Computed values

We ran vdW-DF-C09 on CsRb$_{3}$OBr$_{2}$ (No. 71) (remark: doubtful: it includes the strain energy of another functional's geometry) and found that its ΔE$_{mix}$ vs. I4/mmm Rb$_{4}$OBr$_{2}$ and I4/mmm Cs$_{4}$OBr$_{2}$ is 20.50 meV/atom.